First-principles data

crystal, symmetry, method, remark, extinction coefficient at 589 nm, extinction coefficient at 193 nm
Zn8SeTe7, Pmm2, mBJ, doubtful, 0.001, 2.249